r2SCAN+rVV10 run on H2INd in R-3m finished: electron effective mass m_n* (density of states) = 3.9 m₀, effective conduction band density of states (300 K) = 1.9e+20 cm^-3, CB1–CB2 separation = 0.37 eV, effective mass of holes = 0.41 m₀, hole DOS mass m_dh = 0.65 m₀, hole effective density of states (Nv) at 300 K = 1.3e+19 cm^-3
r2SCAN meta-GGA run on CdGeO5Pb in C2/c finished: electron effective mass m_n* (density of states) = 0.24 m₀, effective conduction band density of states (300 K) = 2.9e+18 cm^-3, CB1–CB2 separation = 3.12 eV, effective mass of holes = 4.7 m₀, hole DOS mass m_dh = 9.0 m₀, hole effective density of states (Nv) at 300 K = 6.8e+20 cm^-3
r2SCAN meta-GGA run on CCaNa3O7P in P21/m finished: electron effective mass m_n* (density of states) = 0.64 m₀, effective conduction band density of states (300 K) = 1.3e+19 cm^-3, CB1–CB2 separation = 1.21 eV, effective mass of holes = 6.9 m₀, hole DOS mass m_dh = 11 m₀, hole effective density of states (Nv) at 300 K = 9.4e+20 cm^-3
r2SCAN meta-GGA run on CuF6PdSr in P312 finished: electron effective mass m_n* (density of states) = 15 m₀, effective conduction band density of states (300 K) = 1.4e+21 cm^-3, separation between the lowest conduction band and the next one of the same spin = 0.57 eV, hole DOS mass m_dh = 27 m₀, hole effective density of states (Nv) at 300 K = 3.6e+21 cm^-3, energy separation to the next valence band of the same spin = 0.50 eV
r2SCAN meta-GGA run on EuF6Si in R-3m finished: electron effective mass m_n* (density of states) = 0.31 m₀, effective conduction band density of states (300 K) = 4.4e+18 cm^-3, separation between the lowest conduction band and the next one of the same spin = 1.70 eV, energy separation to the opposite-spin conduction band minimum = 0.38 eV, energy separation to the next valence band of the same spin = 0.00 eV
r2SCAN meta-GGA run on H6InRb3 in Cmc21 finished: electron effective mass m_n* (density of states) = 0.73 m₀, effective conduction band density of states (300 K) = 1.6e+19 cm^-3, CB1–CB2 separation = 0.44 eV, effective mass of holes = 3.6 m₀, hole DOS mass m_dh = 5.3 m₀, hole effective density of states (Nv) at 300 K = 3e+20 cm^-3
r2SCAN+U run on cobalt hureaulite (Co5(HPO4)2(PO4)2·4H2O) finished: electron effective mass m_n* (density of states) = 17 m₀, effective conduction band density of states (300 K) = 1.7e+21 cm^-3, separation between the lowest conduction band and the next one of the same spin = 0.00 eV, energy separation to the opposite-spin conduction band minimum = 0.03 eV, effective mass of holes = 33 m₀, hole DOS mass m_dh = 15 m₀
r2SCAN+rVV10 run on RbNa2YCl6 in R3 finished: electron effective mass m_n* (density of states) = 18 m₀, effective conduction band density of states (300 K) = 1.9e+21 cm^-3, CB1–CB2 separation = 0.01 eV, effective mass of holes = 7.5 m₀, hole DOS mass m_dh = 16 m₀, hole effective density of states (Nv) at 300 K = 1.6e+21 cm^-3